Calculated properties

CaCu₉Al₄ in I4/mcm | DFT-r2SCAN | zz component of the Ca electric-field-gradient tensor in its principal axis system: -0.14 ×10²¹ V/m² | electric field gradient asymmetry η at the calcium nucleus: 0.00 | Ca NQCC (absolute value): 0.139 MHz | highest Ca NQR frequency: 0.030 MHz | zz component of the Al electric-field-gradient tensor in its principal axis system: -1.51 ×10²¹ V/m² | electric field gradient asymmetry η at the aluminum nucleus: 0.16
ScHf₂ZrAs₄ in P2/m | DFT-r2SCAN | zz component of the Sc electric-field-gradient tensor in its principal axis system: -0.24 ×10²¹ V/m² | electric field gradient asymmetry η at the scandium nucleus: 0.30 | Sc NQCC (absolute value): 1.28 MHz | highest Sc NQR frequency: 0.271 MHz | zz component of the Zr electric-field-gradient tensor in its principal axis system: -0.97 ×10²¹ V/m² | electric field gradient asymmetry η at the zirconium nucleus: 0.78
YTiFe4 in F-43m | DFT-r2SCAN | zz component of the Y electric-field-gradient tensor in its principal axis system: 0.00 ×10²¹ V/m² | zz component of the Ti electric-field-gradient tensor in its principal axis system: 0.00 ×10²¹ V/m² | zz component of the Fe electric-field-gradient tensor in its principal axis system: -7.40 ×10²¹ V/m² | electric field gradient asymmetry η at the iron nucleus: 0.00
La₂Ni₁₆Cu in R3m | DFT-r2SCAN | zz component of the Cu electric-field-gradient tensor in its principal axis system: 2.27 ×10²¹ V/m² | electric field gradient asymmetry η at the copper nucleus: 0.00 | Cu NQCC (absolute value): 12.1 MHz | highest Cu NQR frequency: 6.04 MHz